Compound	System	Functional	Remark	Result
a-SnO2	reaction Sn-O + NH3 → Sn-NH2 + H-O of one molecule with one Sn-O bond, at a typical 2.07 Å bond making Sn–O–Sn angles of 113° and 128°, target Sn bonded to 5 O, leaving O to 3 Sn	PBE0-D3(BJ) on r2SCAN+rVV10 geometries	a learned potential made the glass	computed Γ-point band gap of the cell before the molecule is introduced 2.87 eV; computed cell bandgap at the Γ point with the molecule adjacent, prior to reaction 2.98 eV
amorphous La2O3	reaction La-O + HBr → La-Br + H-O of one molecule with one La-O bond, at one 2.48 Å bond picked as typical, with the attacked La bonded to 7 O, and the leaving O to 4 La at angles of 93°, 98° and 103° to the bond	r2SCAN+rVV10	a learned potential made the glass	computed Γ-point band gap of the cell before the molecule is introduced 3.71 eV
amorphous GeSe	reaction Ge-Se + HF → Ge-F + H-Se of one molecule with one Ge-Se bond, at one 2.37 Å bond picked for a low transition state, with the attacked Ge bonded to 2 Se and 2 Ge, and the leaving Se to 2 Ge at an angle of 113° to the bond	PBE0-D3(BJ) on r2SCAN+rVV10 geometries	a learned potential made the glass; the highest of 2 saddles; the attacked bond doesn't fully break	computed E_g (Γ point, TS) 2.00 eV
a-Hf2Si2O5N2	reaction Hf-O + HCl → Hf-Cl + H-O of one molecule with one Hf-O bond, local environment of one bond selected as typical: 2.33 Å long, 5 O and 3 N on the attacked Hf, 1 Si and 2 Hf on the outgoing O, whose other bonds lie at 92° and 100° to it	PBE0-D3(BJ) on r2SCAN+rVV10 geometries	a learned potential made the glass; the molecule falls apart with no barrier	computed E_g(Γ) of the product cell 5.16 eV
a-GeS2	reaction Ge-S + HCl → Ge-Cl + H-S of one molecule with one Ge-S bond, single typical site: bond length 2.21 Å, Ge under attack with 4 S neighbors, departing S with 2 Ge neighbors and a bond angle of 98°	r2SCAN+rVV10	a learned potential made the glass; leaves out any barrier to the bond's final parting	computed E_g (Γ point, TS) 1.50 eV
hydrogenated amorphous silicon carbide (SiC:H) with 42% H (modelled as Si40C44H60)	reaction Si-C + HBr → Si-Br + H-C of one molecule with one Si-C bond, at one 1.9 Å bond picked for a low transition state, with the attacked Si bonded to 4 C, and the leaving C to 4 Si at angles of 84°, 104° and 136° to the bond	PBE0-D3(BJ) on r2SCAN+rVV10 geometries	the glass is a bond-switching model; the highest of 2 saddles	computed E_g (Γ point, TS) 3.68 eV
a-ZnSnO3	reaction Zn-O + H2 → Zn-H + H-O of one molecule with one Zn-O bond, for one 2.07 Å Zn–O bond chosen for a low-energy transition state, attacked Zn bonded to 4 O, leaving O bonded to 3 Zn and 1 Sn at 97°, 111° and 125° to that bond	PBE0-D3(BJ) on r2SCAN+rVV10 geometries	a learned potential made the glass; reducing the cations instead may be far more favourable	computed E_g (Γ point, TS) 3.09 eV; computed E_g(Γ) of the product cell 2.90 eV
a-TeO2	reaction Te-O + NH3 → Te-NH2 + H-O of one molecule with one Te-O bond, at one 1.84 Å bond picked for a low transition state, with the attacked Te bonded to 4 O, and the leaving O to 1 Te	r2SCAN+rVV10	a learned potential made the glass; the attacked bond doesn't fully break	computed E_g (Γ point, TS) 3.00 eV; computed E_g(Γ) of the product cell 2.57 eV
a-Zr2Al2O7	reaction Al-O + HCl → Al-Cl + H-O of one molecule with one Al-O bond, at one 1.74 Å bond chosen for a low-energy saddle point, where the Al under attack has 4 O neighbours and the leaving O has 2 Al and 1 Zr, its other bonds lying at 115° and 129° to this one	PBE0-D3(BJ) on r2SCAN+rVV10 geometries	a learned potential made the glass	computed Γ-point band gap of the cell before the molecule is introduced 5.81 eV
OSG (SiCOH) with a Si-CH2-Si to Si-O-Si ratio of 1:3 (Si32C16O48H32 cell)	reaction Si-C + CH3OH → Si-OCH3 + H-C of one molecule with one Si-C bond, single site chosen for a low-energy transition state: bond length 1.86 Å, Si under attack with 3 O and 1 C neighbors, departing C with 2 H and 2 Si neighbors and angles to the bond of 110°, 110° and 112°	PBE0-D3(BJ) on r2SCAN+rVV10 geometries	the glass is a bond-switching model	computed Γ-point band gap of the cell before the molecule is introduced 7.13 eV; computed cell bandgap at the Γ point with the molecule adjacent, prior to reaction 6.97 eV; computed E_g (Γ point, TS) 6.94 eV; computed E_g(Γ) of the product cell 7.17 eV
a-InGaZnO4	reaction Ga-O + NH3 → Ga-NH2 + H-O of one molecule with one Ga-O bond, attack at Ga with 4 O nearest neighbors, breaking a typical 1.84 Å bond to O, which has 2 Ga and 1 Zn neighbors and bond angles of 118° and 122° with that bond	PBE0-D3(BJ) on r2SCAN+rVV10 geometries	a learned potential made the glass	computed Γ-point band gap of the cell before the molecule is introduced 3.24 eV; computed cell bandgap at the Γ point with the molecule adjacent, prior to reaction 3.47 eV
bond-switch-generated a-SiO2 of normal density	reaction Si-O + H2 → Si-H + H-O of one molecule with one Si-O bond, for one 1.62 Å Si–O bond chosen for its low-energy transition state, attacked Si coordinated by 4 O, leaving O by 2 Si, Si–O–Si angle 122°	PBE0-D3(BJ) on r2SCAN+rVV10 geometries	the glass is a bond-switching model; the attacked bond doesn't fully break	computed E_g (Γ point, TS) 7.80 eV; computed E_g(Γ) of the product cell 7.48 eV